Calculated properties

AlMe2Cl adsorbed on hydroxylated hexagonal La2O3(0001), with 10.0 OH per nm², 0.83 intact molecules per nm² by r²SCAN+rVV10 (remark: one of several forms of this termination; the surface is metastable, as it has a lower form) -> shortest interfacial Cl-La bond, adsorbate Cl to substrate La 3.26 Å, shortest interfacial Al-O bond, adsorbate Al to substrate O 1.80 Å, shortest hydrogen bond donated by surface O-H groups, H···Cl distance 2.43 Å, maximum adsorption-induced Al–Cl bond length change 0.147 Å, maximum adsorption-induced Al–C bond length change 0.040 Å